Simulation summary

strained Si pseudomorphic on Si0.75Ge0.25(001), Si atom (bonded to 1 H at 1.60 Å and 3 Si at 2.34 to 2.35 Å; bonded to the added H; 2.3 Å into the Si from the interface) at interstitial H (charge +1; 1.3 Å into the Si from the interface) in a stack by HSE06 (remark: one small model of the interface) → IAO-derived net atomic charge q(Si) in the ground state 0.23 e
In-terminated InAs(001)/HfO2 heterostructure, added Si atom (bonded to 2 O at 1.67 to 1.68 Å and 1 As at 2.42 Å; 0.1 Å into the InAs from the interface) at an In dangling bond (backed by two As and one O) with Si in place of the In (charge +1; spin moment 1 μB; 0.1 Å into the InAs from the interface) in a stack by HSE06 (remark: one small model of the interface) → IAO-derived net atomic charge q(Si) in the ground state 0.97 e
a-HfO2/a-SiO2 stack, Si atom (bonded to 3 O at 1.67 to 1.70 Å and 1 Hf at 2.79 Å; 2.8 Å from the defect's centre; 0.9 Å into the amorphous SiO2 from the interface) at an O vacancy with added H (charge -1; 1.6 Å into the amorphous HfO2 from the interface) in a stack by HSE06 (remark: one small model of the interface; includes a wider rearrangement of the stack; atoms move off their sites) → IAO-derived net atomic charge q(Si) in the ground state 1.07 e
Si4O5N2-on-silicon system with (001) substrate orientation, Si atom (bonded to 1 O at 1.62 Å, 2 N at 1.70 to 1.77 Å and 1 S at 2.12 Å; bonded to the added S; 3.6 Å into the amorphous Si4O5N2 from the interface) at an N dangling bond (backed by two Si) with S in place of the N (charge 0; 4.0 Å into the amorphous Si4O5N2 from the interface) in a stack by HSE06 (remark: one small model of the interface) → IAO-derived net atomic charge q(Si) in the ground state 1.40 e